DFT results

Crystal; Case; Method; Remark; Bader charge on the reacting Ti atom in the transition state [e]; Bader charge on the reacting Hf atom in the transition state [e]; Bader charge on the reacting O atom in the transition state [e]
clean TiN(100); reaction Hf(OtBu)4 → Hf(OtBu)3* + OtBu* (Hf(OtBu)4 = tetrakis(tert-butoxo)hafnium), surface cell area 1.78 nm²; r²SCAN+rVV10; crowded by its periodic images; 1.84; 2.37; -1.21